DFT results

(111)-oriented SnCo2Er2 surface [Cmmm] / r2SCAN / specific surface energy: 1.37 J/m²
Zr2O [P312] / r2SCAN+rVV10 / calculated band gap: 0.00 eV
SbSeI [Pnma] / r2SCAN+rVV10 / ΔE_f: -0.37 eV atom⁻¹ [measured: formation enthalpy -22.3 kcal/mol (vapour pressure measurement)]
Mg2Mo3O8 [P63mc] / HSE06 / calculated band gap: 3.04 eV
(001)-oriented InAgCa2Te4 surface [I-42m] / r2SCAN+rVV10 / specific surface energy: 0.44 J/m²
CrBa3O6 [Cmc2_1], carriers: electrons / HSE06 / smallest principal electron effective mass (HSE06): 10.36 m0 / m_e* (HSE06, heaviest direction): 27 m0 / assured electron DOS mass m_de calculated with the HSE06 hybrid functional: 9.42 m0 / electron Fermi-surface complexity factor calculated with the HSE06 hybrid functional: 0.9 / assured electron Fermi-surface complexity factor N_v*K* at the HSE06 level: 0.9 / smallest HSE06 direct gap between the first and second conduction bands near the band edge: 0.00 eV
NbFeO4 [I4_1md] / r2SCAN / maximum local magnetic moment: 3.87 μB / magnetization: 0.00 T / FM stabilisation energy against the most favourable competing order: -122 meV per magnetic atom
Mg2GeO4 [Fd-3m] / HSE06 / calculated band gap: 5.22 eV [measured: Mg2GeO4 (spinel, Fd-3m): optical gap 5.1 eV (film, spectroscopic ellipsometry)]
CsZr2As3O12 [R-3c] / r2SCAN / ΔE_f: -2.29 eV atom⁻¹
Sr4CaMg4Co3(PO4)8 [P1] / r2SCAN+U (remark: the magnetic order is undecided) / magnetic moment: 0.06 Bohr magnetons per atom
antiperovskite SnY3C / r2SCAN+rVV10 / volume per atom: 23.1 Å3/atom
N3S3F3 [R-3] / DD-RSH-CAM / calculated smallest vertical gap relative to the band gap E_g, both from DD-RSH-CAM: 0.04 eV
Mn4As3 [C2/m] / r2SCAN / K_0: 66 GPa
Lu2SrS4 [Pnma] / r2SCAN / volume per atom: 23.8 Å3/atom
LaBa4O5 [I4] / r2SCAN+rVV10 / K_0: 81 GPa
BaLi2SiS4 [I-42m] / r2SCAN / ΔE_f: -1.60 eV atom⁻¹